Ni2GeSi (space group Pmn21), +2% uniaxial strain along [100], other dimensions held by PET-OMAD-S (machine-learned potential) => energy relative to the unstrained cell 2.954 meV/atom, uniaxial stress, positive in tension 3.753 GPa
rock-salt silver monochloride (space group #225), under biaxial strain of +1% in the (001) plane by DFT (LDA) => computed band gap 0.57 eV; vs measured: unstrained AgCl (Fm-3m): band gap = 3.25 eV (indirect)